Within the RPA on the volume (on PBEsol's orbitals), Na4MgWO6 in P-1 is found to have a RPA equilibrium volume of 11.41 A^3/atom.
SrMg3In in P63/mmc was studied in DFT (r2SCAN), where its mass per unit volume equals 2.95 g cm⁻³, its energy above the convex hull of competing phases equals 178 meV/atom, its energy of cohesion equals 1.94 eV/atom and its density of states at the Fermi level equals 0.65 per eV per atom.
Within DFT (r2SCAN), LiBH4 in P42/m is found to have a formation enthalpy of -0.35 eV/atom. In the lab, LiBH4 (Pnma) shows a formation enthalpy of -184 kJ/mol, or -0.318 eV/atom (298 K).
Within DFT (r2SCAN), AlF3 (aluminum fluoride) in P6_322 is found to have a mass per unit volume of 3.59 g cm⁻³ and an energy of cohesion of 5.38 eV/atom. In the lab, AlF3 (R-3c) shows a cohesive energy of 510 kcal/mol (298 K). In the lab, AlF3 (trigonal, R-3c) shows a density of 3.1 g/cm³.
MoAl4C3 in R-3m was studied in DFT (r2SCAN), where its mass per unit volume equals 4.05 g cm⁻³, its energy above the convex hull of competing phases equals 71 meV/atom, its energy of cohesion equals 5.52 eV/atom and its density of states at the Fermi level equals 0.16 per eV per atom.
Within r2SCAN+rVV10, K3TiMn2As3S in Cm is found to have a formation enthalpy of -0.78 eV/atom.
Si2Sb2Te in P3m1 was studied in r2SCAN+rVV10, where its V/N equals 27.8 A^3/atom.
Within DFT (r2SCAN), Ba2Cu6Ga11 in R-3m is found to have a formation enthalpy of -0.16 eV/atom.
Within DFT (r2SCAN), TiFeAs in Pnma is found to have a V/N of 14.1 A^3/atom.
the GaTi2SbO8(001) surface in P2/m was studied in DFT (r2SCAN), where its valence band maximum below the vacuum level equals 8.03 eV.
Ca2Y2O5 in P-3m1 was studied in DFT (r2SCAN), where its V/N equals 13.9 A^3/atom.
ScBN2 in I-42d was studied in DFT (r2SCAN), where its formation enthalpy equals -1.28 eV/atom.
Within r2SCAN+rVV10, Ag2S2O5 in C2 is found to have a mass per unit volume of 4.62 g cm⁻³, an energy above the convex hull of competing phases of 60 meV/atom and an energy of cohesion of 3.90 eV/atom.
Within DFT (r2SCAN), Ir3Si4 in Pnma is found to have a net magnetic moment μ of 0.00 Bohr magnetons per atom.
Ag4Se in P-1 was studied in r2SCAN+rVV10, where its V/N equals 20.0 A^3/atom.
Within r2SCAN+rVV10, MoNi2ZnP3 in Pm is found to have a theoretical band gap Eg of 0.00 eV.
Within DFT (r2SCAN), the cubic boron arsenide(210) surface in F-43m (remark: may be polar) is found to have a surface formation energy of 1.83 J m⁻².
Fe2O(AsO4) in C2/c was studied in r2SCAN+U, where its maximum local magnetic moment equals 3.95 Bohr magnetons, its magnetization equals 0.00 T and its energy by which FM order is favored over the best competing order equals -56 meV per magnetic atom.
AgRuTaO5 in P21/c was studied in DFT (r2SCAN), where its maximum local magnetic moment equals 1.04 Bohr magnetons and its energy by which FM order is favored over the best competing order equals -162.1 meV per magnetic atom.
Within PBEsol+DMFT at 600 K with a fixed double counting, paramagnetic, MnPd2Al6 in I4/mmm (double counting: fixed, bands: pbesol, kelvin: 600) is found to have a PM-state E_gap (DMFT) of 0.0 eV, a largest long-lived local moment of the paramagnet along a single axis from dynamical mean-field theory of 2.55 Bohr magnetons and a largest unscreened (instantaneous) local moment along one axis within DMFT of 2.93 Bohr magnetons.
Within r2SCAN+rVV10, Cs4HgS2 in R-3m is found to have a net magnetic moment μ of 0.00 Bohr magnetons per atom.
ZrSbN3 in R3c was studied in DFT (r2SCAN), where its net magnetic moment μ equals 0.00 Bohr magnetons per atom.
MgTi2Au in P4/mmm was studied in DFT (r2SCAN), where its V/N equals 17.6 A^3/atom.
Within DFT (r2SCAN), Ta2MoC2 in I4/mmm is found to have a mass per unit volume of 13.23 g cm⁻³, an energy above the convex hull of competing phases of 11 meV/atom, an energy of cohesion of 7.91 eV/atom and a density of states at the Fermi level of 0.33 per eV per atom.
NiGeWO6 in Pbcn was studied in r2SCAN+U (remark: the magnetic order is undecided), where its maximum local magnetic moment equals 1.68 Bohr magnetons, its magnetization equals 0.25 T and its energy by which FM order is favored over the best competing order equals 0.0 meV per magnetic atom.
Within r2SCAN+U, Tl2NiGeO5 in P2/m is found to have a mass per unit volume of 8.40 g cm⁻³, an energy above the convex hull of competing phases of 329 meV/atom and a density of states at the Fermi level of 0.21 per eV per atom.
LiLa2In3 in Fmmm was studied in DFT (r2SCAN), where its net magnetic moment μ equals 0.10 Bohr magnetons per atom.
Cs2ZnSiS4 in C2 was studied in DFT (r2SCAN), where its mass per unit volume equals 3.29 g cm⁻³, its energy above the convex hull of competing phases equals -7 meV/atom and its energy of cohesion equals 3.67 eV/atom.
the ordered Mg0.25Zn0.75O(100) surface in Pm-3m was studied in DFT (r2SCAN), where its surface formation energy equals 0.90 J m⁻².
Al3Si4Sb3 in Pm was studied in r2SCAN+rVV10, where its mass per unit volume equals 3.64 g cm⁻³, its energy above the convex hull of competing phases equals 48 meV/atom, its energy of cohesion equals 3.98 eV/atom and its density of states at the Fermi level equals 0.01 per eV per atom.
TiRuTeO7 in P21 was studied in r2SCAN+rVV10, where its V/N equals 10.8 A^3/atom.
Within r2SCAN+rVV10, Cu5AgP2 in P-4 is found to have a formation enthalpy of -0.02 eV/atom.